r2SCAN+rVV10 predicts that SrMnSi (No. 129) has a theoretical density of 4.08 g/cm³, an E_hull (compound itself excluded from the hull) of -36 meV/atom and a cohesive energy E_c of 3.88 eV atom⁻¹. r2SCAN+rVV10 predicts that YNiSi2 (Cmcm) has a theoretical density of 5.28 g/cm³, an E_hull (compound itself excluded from the hull) of -30 meV/atom, a cohesive energy E_c of 5.61 eV atom⁻¹ and a D(E_F) of 0.34 per eV per atom. r2SCAN predicts that PbZr2O6 (No. 14) has a theoretical density of 7.27 g/cm³. r2SCAN gives FeCo2B (No. 62) a theoretical density of 8.06 g/cm³, an E_hull (compound itself excluded from the hull) of 74 meV/atom, a cohesive energy E_c of 5.24 eV atom⁻¹ and a D(E_F) of 0.59 per eV per atom. r2SCAN predicts that Sr16UTa6TcO24N8 (P1) has a theoretical density of 6.62 g/cm³, an E_hull (compound itself excluded from the hull) of 75 meV/atom and a cohesive energy E_c of 6.15 eV atom⁻¹. r2SCAN gives Si3N4 (silicon nitride) (No. 12) a theoretical density of 3.06 g/cm³, an E_hull (compound itself excluded from the hull) of 131 meV/atom and a cohesive energy E_c of 5.89 eV atom⁻¹. In the lab, Si3N4 (phase not stated) shows a density of 3.2 g/cm³ (fiber). In the lab, Si3N4 (α, P31c) shows a cohesive energy of 3993.2 kJ/mol. r2SCAN gives Ca3Ge4 (Immm) a theoretical density of 4.08 g/cm³, an E_hull (compound itself excluded from the hull) of 65 meV/atom, a cohesive energy E_c of 3.72 eV atom⁻¹ and a D(E_F) of 0.37 per eV per atom. r2SCAN+U predicts that GdFe15InSi15O48 (P1) has a theoretical density of 4.24 g/cm³ and an E_hull (compound itself excluded from the hull) of 26 meV/atom. r2SCAN+rVV10 predicts that Ag2BeSiSe4 (No. 7) has a theoretical density of 5.33 g/cm³, an E_hull (compound itself excluded from the hull) of 24 meV/atom and a cohesive energy E_c of 3.69 eV atom⁻¹. r2SCAN gives Li2GaRhTi2O8 (No. 96) a theoretical density of 4.70 g/cm³, an E_hull (compound itself excluded from the hull) of 19 meV/atom and a cohesive energy E_c of 5.58 eV atom⁻¹. r2SCAN predicts that V2W3O12 (Cmm2) has a theoretical density of 7.28 g/cm³, an E_hull (compound itself excluded from the hull) of 87 meV/atom, a cohesive energy E_c of 6.31 eV atom⁻¹ and a D(E_F) of 0.19 per eV per atom. r2SCAN gives Ni43Au14Al2 (No. 147) a theoretical density of 12.15 g/cm³, an E_hull (compound itself excluded from the hull) of 49 meV/atom and a cohesive energy E_c of 4.33 eV atom⁻¹. r2SCAN gives ScNi (No. 221) a theoretical density of 5.53 g/cm³, a cohesive energy E_c of 4.79 eV atom⁻¹ and a D(E_F) of 0.646 per eV per atom. r2SCAN predicts that ZnSi7P2 (I-4m2) has a theoretical density of 2.73 g/cm³, an E_hull (compound itself excluded from the hull) of 36 meV/atom and a cohesive energy E_c of 4.22 eV atom⁻¹. r2SCAN+U predicts that CrMoO4 (P21/c) has a theoretical density of 5.53 g/cm³, an E_hull (compound itself excluded from the hull) of 25 meV/atom and a D(E_F) of 0.10 per eV per atom. r2SCAN+rVV10 predicts that NaAlS2 (P-4m2) has a theoretical density of 2.10 g/cm³, an E_hull (compound itself excluded from the hull) of 77 meV/atom and a cohesive energy E_c of 4.10 eV atom⁻¹. r2SCAN gives Li4MoFe8 (No. 87) a theoretical density of 5.49 g/cm³, an E_hull (compound itself excluded from the hull) of 261 meV/atom, a cohesive energy E_c of 3.53 eV atom⁻¹ and a D(E_F) of 0.63 per eV per atom. r2SCAN+rVV10 gives CsTh2P3 (No. 164) a theoretical density of 6.23 g/cm³, an E_hull (compound itself excluded from the hull) of 19 meV/atom and a cohesive energy E_c of 5.35 eV atom⁻¹. r2SCAN predicts that FeGaAlSe4 (No. 82) has a theoretical density of 4.55 g/cm³, an E_hull (compound itself excluded from the hull) of 11 meV/atom and a cohesive energy E_c of 3.75 eV atom⁻¹. r2SCAN gives MoSi2O7 (Cc) a theoretical density of 2.99 g/cm³, an E_hull (compound itself excluded from the hull) of 38 meV/atom and a cohesive energy E_c of 6.09 eV atom⁻¹. r2SCAN gives LiMgN (lithium magnesium nitride) (No. 62) a theoretical density of 2.43 g/cm³, an E_hull (compound itself excluded from the hull) of -63 meV/atom and a cohesive energy E_c of 3.47 eV atom⁻¹. Experimentally, LiMgN (antifluorite type) has a density of 2.41 g/cm³. r2SCAN+U gives Y2MgNiO6 (No. 148) a theoretical density of 5.60 g/cm³ and an E_hull (compound itself excluded from the hull) of 53 meV/atom. r2SCAN+rVV10 gives NaNbTe2 (P63/mmc) a theoretical density of 6.15 g/cm³ and a cohesive energy E_c of 3.99 eV atom⁻¹. r2SCAN gives Hg3Ga2Sn6I14Br2Cl8 (P-1) a theoretical density of 4.41 g/cm³, an E_hull (compound itself excluded from the hull) of 25 meV/atom and a cohesive energy E_c of 2.37 eV atom⁻¹. r2SCAN gives TiAl2 (No. 12) a theoretical density of 3.58 g/cm³, a cohesive energy E_c of 4.40 eV atom⁻¹ and a D(E_F) of 0.386 per eV per atom. Measurements on TiAl2 (I41/amd) find a density of 3.512 g/cm³ (X-ray density). r2SCAN predicts that Hf4AlC3 (No. 194) has a theoretical density of 11.07 g/cm³, an E_hull (compound itself excluded from the hull) of 0 meV/atom, a cohesive energy E_c of 7.43 eV atom⁻¹ and a D(E_F) of 0.16 per eV per atom. r2SCAN gives Co3Pt (No. 13) a theoretical density of 12.78 g/cm³, an E_hull (compound itself excluded from the hull) of 95 meV/atom, a cohesive energy E_c of 4.99 eV atom⁻¹ and a D(E_F) of 0.76 per eV per atom. r2SCAN+D4 predicts that BiTa3Te5 (No. 8) has a theoretical density of 9.51 g/cm³, an E_hull (compound itself excluded from the hull) of 84 meV/atom and a D(E_F) of 0.36 per eV per atom. r2SCAN predicts that CsScHf3N5 (No. 160) has a theoretical density of 9.49 g/cm³, an E_hull (compound itself excluded from the hull) of 54 meV/atom, a cohesive energy E_c of 6.47 eV atom⁻¹ and a D(E_F) of 0.14 per eV per atom. r2SCAN predicts that Na3Be2ZnP3 (P-62m) has a theoretical density of 2.47 g/cm³, an E_hull (compound itself excluded from the hull) of 29 meV/atom and a cohesive energy E_c of 3.05 eV atom⁻¹. r2SCANh predicts that Ca7CuZn8O16 (Pmn21) has a theoretical density of 4.94 g/cm³ and an E_hull (compound itself excluded from the hull) of 68 meV/atom. r2SCAN gives ordered GaSb0.5P0.5 (No. 122) a theoretical density of 5.03 g/cm³, an E_hull (compound itself excluded from the hull) of 37 meV/atom and a cohesive energy E_c of 3.24 eV atom⁻¹.